Simulation summary

Compound; Symmetry; System; Method; Lattice constant a [Å]; Lattice constant c [Å]; Density [g/cm³]; Mean distance to the nearest neighbour [Å]; Shortest distance from Co to its first shell of neighbours [Å]; Longest distance from Co to its first shell of neighbours [Å]
ordered CoSi0.5Ge0.5; P4/mmm, tetragonal; -1% [110] uniaxial strain; DFT (PBEsol); 3.953; 2.892; 8.029; 2.449; 2.449; 2.449